Within r2SCAN+rVV10, Ga<sub>5</sub>AlO<sub>9</sub> (P-3) is found to have a shear elastic modulus of 113 GPa and a modulus of elasticity of 294 GPa.